DFT results

compound, functional, remark, "200 °C forward rate constant, log10(k/s⁻¹)", "300 °C forward rate constant, log10(k/s⁻¹)", "400 °C forward rate constant, log10(k/s⁻¹)", base-10 logarithm of the per-site reverse rate constant in s⁻¹ at 300 °C and unit coverages
CH3C(C)C(CH2)CH3(a) → CH3C(C)C(CH)CH3(a) + H(a) on the Ru(0001) facet, harmonic transition-state theory on rev-vdW-DF2, this method missed its lab check on barriers, 12.2, 12.4, 12.5, 6.2